DFT results

- NbWMo$_2$ in P4/mmm, neutral point defect $\mathrm{Mo_{W}}$, 32 atoms per supercell, pure elements as reference: r2SCAN meta-GGA defect formation energy 0.0 eV